Computed values

## gaseous Ta(NtBu)(NMe2)2, name: (tert-butylimido)bis(dimethylamido)tantalum
G0W0@ωB97X-D3(BJ)//ωB97X-D3(BJ) results
remark: not checked against measurements
negative of the energy of occupied level 25 relative to vacuum, counted from the highest, degenerate levels grouped: 25.9 eV
negative of the energy of occupied level 26 relative to vacuum, counted from the highest, degenerate levels grouped: 27.2 eV

## carbon substituting for oxygen together with added hydrogen near the amorphous Al2O3/amorphous InGaZn4O7 interface, 1.9 Å into the a-InGaZn4O7 from interface 1
TASK results
remark: one site in one model; the glass itself may hold the carrier; the passivant doesn't stay bonded at the defect; includes a wider rearrangement of the stack; an unsure charge correction; the same calculation in HSE06 missed its lab check
thermodynamic transition level ε(+7/0) relative to the valence band maximum of amorphous InGaZn4O7: 1.41 eV

## solid Pd(C7H5O2)2 (C7H5O2 has SMILES O=c1cccccc1[O-]), molecular crystal, space group P21/c, 4 formula units per primitive cell
rev-vdW-DF2 results
remark: this method missed its lab check on differences between like compounds; melting and decomposition are ignored; this method overstates metal-organics' vapor pressures, on average over tenfold; this functional's sublimation energies depend on the pseudopotentials
decimal logarithm of the saturated vapour pressure in Pa at 25 °C: -9.3
decimal logarithm of the saturated vapour pressure in Pa at 225 °C: 1.0
decimal logarithm of the saturated vapour pressure in Pa at 275 °C: 2.3
decimal logarithm of the saturated vapour pressure in Pa at 325 °C: 3.5
T_sub(P_vap = 1 Torr): 540 K

## MoO2Cl2* dissociation into MoOCl2* and O* on Si-terminated Mo3Si(110) with 7.4 preadsorbed Cl atoms per nm², surface cell area 1.35 nm²
harmonic transition-state theory on optB88-vdW//rev-vdW-DF2 results
remark: the same calculation in rev-vdW-DF2 missed its lab check on clean surfaces' barriers; the layer rearranges into a higher form than its reference, and a lower one may exist; may be too fast, as any rise to the separated fragments isn't counted
log10(kf/s⁻¹) at 200 °C: 9.3
log10(kf/s⁻¹) at 300 °C: 10.0
log10(kf/s⁻¹) at 400 °C: 10.4